DFT results

Q: What does ωB97M(2)//PBE0-D3(BJ) give for the gas-phase reaction MgEt2 + NH3 → MgEt(NH2) + C2H6 (remark: not checked against measurements; the barrier from the reactants' complex may be much higher)?
A: The ΔH^‡ at 298 K for one step, referenced to isolated reactants is 10.9 kJ mol⁻¹.

Task: estimate the PBE0-D3(BJ)//ωB97X-D3(BJ) result for the gas-phase reaction HfCp2Cl2 + cyclo[OSiH2OSiH2OSiH2] → Hf(OSiH2OSiH2OSiH2Cl)Cp2Cl (second reactant: a molecular model of a siloxane ring of three Si; surface modeled: silica) (remark: not checked against measurements).
Answer: singlet TS enthalpy relative to isolated reactants (T = 298 K) 88.5 kJ mol⁻¹

Task: estimate the PBE0-D3(BJ) result for the gas-phase reaction Sc(MeCp)3 + NH3 → Sc(MeCp)2(NH2) + MeCpH (remark: not checked against measurements; the saddle lies below the separated products; the barrier from the reactants' complex may be much higher).
Answer: ΔH^‡ at 298 K for one step, referenced to isolated reactants 12.6 kJ mol⁻¹ and entropy of activation at 298 K and 1 bar (elementary step, from separated reactants) -148 J/(mol K)

Q: What does ωB97M-V//ωB97X-D3(BJ) (ωB97X-V for some structures) give for the exchange reaction WCl6(g) + Zn(C2H5)2(g) → W(C2H5)Cl5(g) + Zn(C2H5)Cl(g) (remark: not checked against measurements)?
A: The singlet TS enthalpy relative to isolated reactants (T = 298 K) is 61.0 kJ mol⁻¹.

Task: estimate the PBE0-D3(BJ) result for the gas-phase reaction Si(NEtMe)(OMe)3 → SiH(OMe)3 + MeN=CHMe (remark: not checked against measurements).
Answer: enthalpy of activation, ΔH‡, at T = 298 K for one step 295.2 kJ mol⁻¹ and one-step activation entropy at 298 K and 1 bar -14 J/(mol K)

Q: What does ωB97M-V//ωB97X-D3(BJ) give for the gas-phase addition WO2Cl2 + SiH4 → W(SiH3O)(OH)Cl2 (remark: not checked against measurements; strong spin-orbit coupling is left out)?
A: The singlet TS enthalpy relative to isolated reactants (T = 298 K) is 216.2 kJ mol⁻¹.

Task: estimate the CCSD(T)//ωB97X-D3(BJ) result for the addition reaction WOCl4 + H2O → W(OH)2Cl4 in the gas phase (remark: not checked against measurements; its basis overbinds saddles with such heavy atoms, so the barrier is probably too low).
Answer: singlet TS enthalpy relative to isolated reactants (T = 298 K) 96.6 kJ mol⁻¹

Task: estimate the ωB97M-V//PBE0-D3(BJ) result for the gas-phase reaction SiMe(OMe)3 + HF → SiF(OMe)3 + CH4 (remark: not checked against measurements; the barrier from the reactants' complex may be much higher).
Answer: ΔH^‡ at 298 K for one step, referenced to isolated reactants 131.4 kJ mol⁻¹, ΔG‡ (298 K, 1 bar), one step, relative to separated reactants 179 kJ mol⁻¹, ΔG‡ (500 K, 1 bar), one step, relative to separated reactants 212 kJ mol⁻¹ and ΔG‡ (700 K, 1 bar), one step, relative to separated reactants 243 kJ mol⁻¹